Calculations on C21H16NOP [P-1] with r2SCAN+rVV10 yield a nearest neighbours (H–N) of 1.04 Å, a nearest neighbours (C–H) of 1.08 Å, a nearest neighbours (C–O) of 1.25 Å, a nearest neighbours (C–C) of 1.36 Å, a nearest neighbours (C–N) of 1.37 Å and a nearest neighbours (C–P) of 1.83 Å.
Calculations on In2PtPdLa [P4/nmm, #129] with DFT (r2SCAN) yield a colour CIELAB (L*) of 78, a colour CIELAB (a*) of 0.00, a colour CIELAB (b*) of 14 and a colour CIELAB (C*) of 14.
With r2SCAN+U, we obtain for NiSrRb2F6 [Fm-3m, #225] a volume of 17 Å³/atom.
Calculations on ScAgSrSe3 [P2_1/m, #11] with DFT (r2SCAN) yield a gap slope with pressure of -28.9 meV/GPa, a computed gap slope with log volume of 1.40 eV, a computed least direct gap slope with log volume of 0.89 eV and a hydrostatic bulk modulus of 48.5 GPa.
With DFT (r2SCAN), we obtain for GaRuMo6 [Pm-3, #200] a mean Bader basin volume (Mo) of 15.2 Å³, a mean Bader basin volume (Ru) of 16.9 Å³ and a mean Bader basin volume (Ga) of 13.7 Å³.
With DFT (r2SCAN), we obtain for the 119Sn Mössbauer spectrum of Pt6Cu5Sn [Cmmm] an isomer shift against CaSnO3 or SnO2 (Sn) of 1.22 mm/s, a quadrupole splitting (Sn) of 0.55 mm/s, a field gradient Vzz (Sn) of -6.63 ×10²¹ V/m² and a field gradient's asymmetry (Sn) of 0.07.
With DFT (r2SCAN), we obtain for NbMnAs [Pnma] a largest spin moment within a sphere of 2.94 μB, a mean spin splitting in the top 1 eV of filled states of 0.076 eV, a mean spin splitting in the bottom 1 eV of empty states of 0.071 eV, a largest spin polarisation of a current of 8 % and a best other order less best altermagnet of 13 meV per magnetic atom.
With DFT (r2SCAN), we obtain for PtLu3 [Pnma, #62] a states at Fermi level with spin-orbit coupling of 0.98 per eV per atom and a cohesive energy with spin-orbit coupling of 5.19 eV/atom.